compound & case & theory & remark & thermodynamic energy threshold E$_{thr}$ at 0 K [eV] \\
\hline
gas-phase dissociative electron attachment e⁻ + Ga(Me-amd) → Ga⁻ + Me-amd & Me-amd: N,N'-dimethylacetamidinato & r2SCAN-D4//ωB97X-D3(BJ) & not checked against measurements; an atom's spin-orbit lowering may be too small & 3.11 \\
gas-phase DEA reaction WF$_{2}$Cl + e⁻ → WFCl⁻ + F & - & CCSD(T)//ωB97X-D3(BJ) & not checked against measurements; a ground state's spin is unsure & 3.81 \\